{"compound": "Pt₇Ti", "space_group": "C2/m", "system": "scandium on the titanium site, 1 out of 4", "method": "PBEsol", "near-Fermi-level density of states (DOS, window half-width ≈ 0.4 eV) [states/eV per atom]": 0.823}
{"compound": "Au₂U", "space_group": "P6/mmm", "system": "platinum on the gold site, 1 out of 24", "method": "PBEsol", "remark": "not the ground state", "near-Fermi-level density of states (DOS, window half-width ≈ 0.4 eV) [states/eV per atom]": 1.733, "spin polarization near EF [%]": 62.13, "total magnetization of the cell [Bohr magnetons]": 24.84, "maximum spin magnetic moment on a single atom [Bohr magnetons]": 2.045}